Simulation summary

| formula | theory | electron chemical potential at 300 K [eV] | log₁₀ solid solubility (cm⁻³) | supersaturation Δμ [eV] |
|---|---|---|---|---|
| ZnO, doped with 10^16.65 cm⁻³ Li and 10^16 cm⁻³ Bi, grown at 1300 °C with anion share 1 | VASP (PBEsol) | 0.208 | 21.48 | -0.359 |